Computed values

When a surface O atom (bonded to 2 H and Hf; donating an H bond to Cl; 0.4 Å above the adsorbate-free surface's top heavy atom) beside intact adsorbed NbCl5 on (-111)-oriented monoclinic HfO2 after surface hydroxylation (2.3 × 10¹⁴ terminal and 2.3 × 10¹⁴ bridging OH groups/cm²) (coverage 0.76 per nm²) is calculated with PBEsol ΔSCF on r2SCAN+rVV10 geometries (remark: its lab check passed, but had no case like this; a bond of the surface opens), the O 1s core ionization energy (relative to the vacuum level of the surface with no adsorbate, calibrated using one experimental peak) is 538.73 eV and the O 1s relative binding energy (substrate line set to zero) is 3.38 eV. We ran hybrid DFT (HSE06) on an Al–B defect pair (Al_B–B_N) in h-boron nitride (at the measured lattice, charge +1, spin 1/2, about Cs symmetry, nucleus: N with 3 B at 1.45 to 1.47 Å, 2.41 Å from the atom with the most spin, mean of 2 alike) and found that its p contribution to the site's PAW-sphere spin magnetisation is 0.019 electrons. When the reaction OH* → H* + O* on Si/Ti-terminated Ti5Si3(0001) is calculated with r2SCAN+rVV10//rev-vdW-DF2 (remark: not checked against measurements; run without spin, with rev-vdW-DF2's change with spin added; the program warned about an electronic state; an adsorbed atom has sunk below the surface), the surface reaction energy ΔE, each adsorbate in its own cell is -2.52 eV. When a single Mg adatom on Zr(0001) is calculated with RPBE (remark: the same calculation in r2SCAN+rVV10 missed its lab check on barriers; the program warned about an electronic state; the slab's magnetism may be an artefact), the adatom migration barrier for hopping in the most favorable direction is 0.075 eV. We ran LAK on r2SCAN geometries on an In atom (bonded to 4 O and 1 H; to 5 O without the defect; 2.12 Å from the defect) at an O vacancy holding one H (charge +1; as H on metal; the missing O was bonded to 2 In and 1 Ga; nearest metals Ga at 1.7 Å, In at 2.2 Å, In at 2.3 Å, Ga at 3.0 Å and Zn at 3.1 Å) in a-InGaZnO4 (low density, 4.75 g/cc) (remark: such values missed their lab check, which had only other elements; a learned potential made the glass) and found that its indium-115 quadrupolar coupling C_Q is 228 MHz. When MoO2Br2* → MoOBr2* + O* on Si-terminated Mo3Si(110) with 8.9 Si/nm² preadsorbed (1.35 nm² cell) is calculated with harmonic transition-state theory on rev-vdW-DF2 (remark: this method missed its lab check on clean surfaces' barriers; may be too fast, as any rise to the separated fragments isn't counted), the log10 of the rate constant of the forward reaction in s⁻¹ at 200 °C is 9.3, the log10 of the rate constant of the forward reaction in s⁻¹ at 300 °C is 10.0, the log10 of the rate constant of the forward reaction in s⁻¹ at 400 °C is 10.4 and the log10 of the fraction of gas-phase collisions with the surface that lead to reaction at 300 °C is 0.0. When Fe on Ta's site in ferroelectric LiTaO3 (space group R3c) is calculated with DFT (r2SCAN), the Q_Bader(Fe), q = -3 is 1.53 e. When an O atom (bonded to 1 Ga and 3 Zn; 3.55 Å from the defect) at two interstitial H from a split H2 (charge 0; as one H on metal and a hydroxyl; the metals nearest to either H are Zn at 1.6 Å, Zn at 2.5 Å, In at 2.6 Å, In at 2.6 Å and In at 2.8 Å) in amorphous In-Ga-Zn oxide (In:Ga:Zn = 1:1:2) is calculated with DFT (r2SCAN) (remark: not checked against measurements; a learned potential made the glass; with the core hole its sign may differ), the O 1s binding energy shift in the initial-state approximation, relative to the O mean in the pristine film is 0.42 eV and the defect-induced initial-state shift in the O 1s binding energy of the same atom is -0.03 eV. We ran DD-r2SCAN on N on O's site next to Zr on La's site in hexagonal La2O3 (space group P-3m1) (in its lowest form at each charge) (remark: not checked against measurements) and found that its V_rel (q = -2, E_F = VBM) is 1.5 Å3, its relaxation volume ΔV_rel of the -2 charge state, Fermi energy at the conduction band edge is 0.5 Å3, its biaxial strain coefficient of the formation energy ((001) plane, tensile strain positive) in charge state -2, Fermi energy at the valence-band maximum is -58 meV/%, its strain sensitivity of the defect formation energy under [100] uniaxial tensile stress, signed minimum over orientations (q = -2, Fermi level at VBM) is -81 meV/% and its max ∂E_form/∂ε for [100] uniaxial stress, tension positive, maximum taken over orientations, charge state q = -2, ε_F = VBM is 24 meV/%. We ran DFT-PBEsol on the band of the antisymmetric Si-C stretch of CH3 bonded to Si (mixed with the rock of CH3 bonded to Si; one mode per cell) at the reacting site after the step SiMe3Cl → SiMe3* + Cl* on α-Al2O3(0001) surface without adsorbates (1.4 nm² cell) (remark: not checked against measurements; other bonds also changed, which the equation doesn't show; the product may have lower forms) and found that its infrared intensity I_⊥ (per cell, field perpendicular to the surface plane) is 0.1 km/mol. We ran PBEsol ΔSCF on r2SCAN+rVV10 geometries on a Cl atom (bonded to Zr of the surface; accepting an H bond from O) of reacted HfCp2Cl2 (split into C10H10ClHf (on O) and Cl (on Zr)) on hydroxylated (-111) face of monoclinic-phase ZrO2 bearing 4.5 bridging OH groups per square nanometer (coverage 0.75 per nm²) (remark: not checked against measurements; other products may be lower) and found that its core-level Cl 2p3/2 binding-energy shift (relative to Cl bonded to Hf in gaseous HfCp2Cl2) is -1.64 eV. When a C–Ti defect pair (C_Si–Ti_Si) in β-silicon nitride (net spin 1 μB at charge +1 and 0 μB at charge 0, in a metastable form at charge +1) is calculated with DD-r2SCAN (remark: such values missed their lab check), the photon energy of vertical emission on electron capture at charge +1, if radiative is 5.38 eV and the vertical excitation energy from the VBM to the defect level, initial charge state +1 is 1.57 eV.